Calculated properties

compound  case  functional  remark  result
porous organosilica glass (SiCOH) with Me/Si = 2/3 (simulation cell: Si27C18O45H54)  reaction Si-O + HF → Si-F + H-O of one molecule with one Si-O bond, at one 1.63 Å bond picked for a low product, with the attacked Si bonded to 3 O and 1 C, and the leaving O to 2 Si at an angle of 138° to the bond, with the molecule beside it, before it reacts  r2SCAN+rVV10  the glass is a bond-switching model  net Bader charge of the silicon atom under attack 3.15 e; leaving O Bader charge -1.63 e; Bader charge on the F atom of the molecule -0.79 e; QTAIM charge of the transferred H atom 0.75 e
hydrogenated amorphous silicon carbonitride (SiCN:H) with 39% H (modelled as Si36N22C28H54)  reaction Si-CH3 + HBr → Si-Br + CH4 of one molecule with one Si-CH3 bond, at one 1.87 Å bond picked as typical, with the attacked Si bonded to 1 H and 3 C, and the leaving C to 3 H and 1 Si at angles of 105°, 113° and 114° to the bond, in the product  r2SCAN+rVV10  the glass is a bond-switching model  net Bader charge of the silicon atom under attack 2.68 e; Bader charge on the Br atom of the molecule -0.70 e
amorphous SiC:H dielectric whose H atomic fraction is 42% (represented by Si40C44H60)  reaction Si-H + HF → Si-F + H2 of one molecule with one Si-H bond, at one 1.49 Å bond picked for a low transition state, with the attacked Si bonded to H at 1.49, C at 1.86, C at 1.90 and C at 1.92 Å, and the leaving H to 1 Si, in the product  r2SCAN+rVV10  the glass is a bond-switching model  net Bader charge of the silicon atom under attack 2.91 e; Bader charge on the F atom of the molecule -0.87 e